Computed values

## Mg3MnTe4 in I-42m, no. 121
PBEsol, on the structure from r2SCAN results
ε_∞ (PBEsol): 6.25

## Gd3Ga5O12 in Ia-3d
PBEsol, on the structure from r2SCAN results
ε_∞ (PBEsol): 4.38

## DySbTe3 in R3m, no. 160
PBEsol, on the structure from r2SCAN+rVV10 results
ε_∞ (PBEsol): 18.63

## O6Ru2Sr in P-31m, no. 162
PBEsol, on the structure from r2SCAN results
ε_∞ (PBEsol): 19.25

## γ-FeLiO2
PBEsol, on the structure from r2SCAN+U results
ε_∞ (PBEsol): 14.58

## MgFeO(BO3) in Pnma
PBEsol, on the structure from r2SCAN+U results
ε_∞ (PBEsol): 7.63

## AlNaTe2 in I4/mcm, no. 140
PBEsol, on the structure from B3LYP results
ε_∞ (PBEsol): 7.01

## wolframite-type MnMoO4 in P2/c
PBEsol, on the structure from r2SCAN+U+rVV10 results
ε_∞ (PBEsol): 10.18